Relaxed structures from a DFT study of these cases:
- cleavage on the (01-12) plane of Sc (P63/mmc)
- the (01-12) surface of Sc (P63/mmc); cut between atomic planes 1.29 Å apart

They can include metastable forms, forms that only their symmetry keeps from distorting, and reference structures, such as a clean host or a free molecule. Many lattices were held, and may come from another functional. Learned potentials proposed many of the starting structures, and made any amorphous part.

A slab (16 Sc atoms), relaxed in r2SCAN with the first 4 atoms held:
16
Lattice="3.3302 0 0 0 7.7562 0 0 0 27.3" pbc="T T F"
Sc 1.665 0.759 12.034
Sc 0 3.207 13.32
Sc 0 6.37 13.962
Sc 1.665 1.062 15.248
Sc 0 7.139 6.454
Sc 1.665 1.818 7.602
Sc 1.665 5.068 8.233
Sc 0 7.509 9.468
Sc 0 2.893 10.078
Sc 1.665 5.353 11.41
Sc 1.665 4.224 15.872
Sc 0 6.684 17.204
Sc 0 2.069 17.814
Sc 1.665 4.509 19.049
Sc 1.665 0.003 19.681
Sc 0 2.438 20.828

A slab (16 Sc atoms), relaxed in r2SCAN with the first 4 atoms held:
16
Lattice="3.3302 0 0 0 7.7562 0 0 0 26.6" pbc="T T F"
Sc 1.663 5.352 12.034
Sc 1.663 0.759 12.677
Sc 3.328 3.207 13.962
Sc 3.328 6.37 14.605
Sc 3.328 3.812 6.434
Sc 3.328 7.224 6.936
Sc 1.663 1.873 8.344
Sc 1.663 5.048 8.744
Sc 3.328 7.468 10.067
Sc 3.328 2.933 10.797
Sc 1.663 1.03 15.837
Sc 1.663 4.26 16.572
Sc 3.328 6.681 17.898
Sc 3.328 2.099 18.288
Sc 1.663 4.501 19.703
Sc 1.663 0.172 20.205
